Computed values

1. La2Cu2O5 (Pbam), Zn substitutional on Cu, 1 out of 8: hybrid DFT (HSE06) density of states within about 0.4 eV of the Fermi level 0.164 states/eV per atom
2. SrLaRu2Ge2 (P4mm), Ga substitutional on Ge (site 1 of 2), 1 out of 8: HISS density of states within about 0.4 eV of the Fermi level 0.465 states/eV per atom
3. Nb5V3C3N5 (P3m1), O substitutional on N (site 3 of 5), doped with 20% oxygen: hybrid DFT (HSE06) density of states within about 0.4 eV of the Fermi level 0.290 states/eV per atom
4. ScRhCoSi2 (I-4m2): DFT (r2SCAN) density of states within about 0.4 eV of the Fermi level 0.442 states/eV per atom
5. CsCu4Se3 (P4/mmm), neutral Cu vacancy defect, 32 atoms/cell: DFT (r2SCAN) density of states within about 0.4 eV of the Fermi level 0.543 states/eV per atom
6. MoVS3Se (Pmm2), neutral vanadium vacancy defect (next to 2 S and 4 Se), 24 atoms/cell: HSE12 density of states within about 0.4 eV of the Fermi level 0.326 states/eV per atom
7. Ti2NbSn (P42/mmc): hybrid DFT (HSE06) density of states within about 0.4 eV of the Fermi level 0.968 states/eV per atom
8. Pd6SnTe2 (Cm), Ti substituting for Sn, 1 in 4: hybrid DFT (HSE06) density of states within about 0.4 eV of the Fermi level 0.338 states/eV per atom
9. Sr2NiCuSb2 (P-6m2), Al substitutional on Ni, 1 out of 4: DFT (PBEsol) (remark: doubtful) density of states within about 0.4 eV of the Fermi level 0.345 states/eV per atom
10. Sn4Si2Ge5N (P1), intermediate pair: DFT (r2SCAN) density of states within about 0.4 eV of the Fermi level 0.199 states/eV per atom
11. Fe2AlSi (P4/mmm), Mn substitutional on Fe, 1 out of 16: DFT (r2SCAN) (remark: doubtful) density of states within about 0.4 eV of the Fermi level 0.620 states/eV per atom, spin polarisation near the Fermi level -4.14 %, net spin moment of the cell 3.176 μB, largest spin moment on one atom 2.727 μB
12. Sc4P3Te (P63/mmc): r²SCAN+SOC density of states within about 0.4 eV of the Fermi level 0.265 states/eV per atom